DFT results

DFT-PBEsol predicts that Sr3Sc2O6 (strontium scandium oxide) (I4/mmm, tetragonal) has an electron effective mass m* of 1.31 m₀.
GW (G₀W₀@PBEsol) gives Mg2AlSbN4 (Pmn21, orthorhombic) a calculated band gap of 3.2 eV.